DFT results

Crystal  Symmetry  Method  Result
MgAl2Se4  R-3m  HSE06+D3  E_f -1.10 eV/atom
Cs2Mg8Te9  Pm-3m  r2SCAN+rVV10  mean atomic volume 35.4 Å³ per atom